First-principles data

Compound	Space group	Case	Theory	Electron band mass [m0]
AlNF	C2/m, No. 12	with the lattice vectors of InNF	optB86b-vdW	0.67
ordered Mg₀.₅Zn₀.₅GaAlO₄	Imm2, No. 44	(001)-plane biaxial strain: -1.5%	r2SCAN+D4	0.33